DFT results

ZrCoH3 in Cmcm, (100) surface, 3.5 Å film by GGA-PBEsol => magnetic moment 0.2 μB per atom
CoNaCs2F6 in No. 166 by PBE0 => magnetic moment 0.2 μB per atom
VP (vanadium phosphide), (10-10) film, ≈8 Å thick, P → S substitution at the outermost P sites by LDA (remark: doubtful) => magnetic moment 0.0 μB per atom
MnCoSi in Pnma, (001) surface, 13.6 Å film by GGA-PBE => magnetic moment 1.2 μB per atom
MoFeSi2, (001) film, ~9 Å thick, indexed on the ordered crystal's axes, outermost Mo replaced by Cr by GGA-PBEsol => magnetic moment 0.6 μB per atom
(110)-oriented FeNi surface in No. 123, 5.1 Å thick layer by GGA-PBE => magnetic moment 1.8 μB per atom
(11-20)-oriented NiPdCo surface in No. 156, 5.2 Å thick layer by GGA-PBEsol => magnetic moment 1.0 μB per atom
(001)-oriented α-CrSr2O4 surface in No. 139, 12.5 Å thick layer by GGA-PBE => magnetic moment 0.3 μB per atom
(001)-oriented RuCo surface in No. 63, 11.7 Å thick layer by LDA => magnetic moment 0.3 μB per atom
(110)-oriented Ni5Pt surface in No. 47, 6.3 Å thick layer by GGA-PBE => magnetic moment 0.7 μB per atom
O1-CoO2 in P-3m1, sheet, 5 layers by LDA (VWN) => magnetic moment 0.3 μB per atom
CuCdSn2O6 in R3 by HSE => magnetic moment 0.1 μB per atom
VPBr in P63mc, sheet, 4 layers by PBE+D3(BJ) => magnetic moment 0.1 μB per atom
(11-20)-oriented PdCo surface in No. 187, 7.9 Å thick layer by GGA-PBEsol => magnetic moment 1.1 μB per atom
Fe2As in P4/nmm, (100) surface, 7.1 Å film by GGA-PBEsol => magnetic moment 1.5 μB per atom
Ni2Pt in No. 139 by LDA (remark: doubtful) => magnetic moment 0.5 μB per atom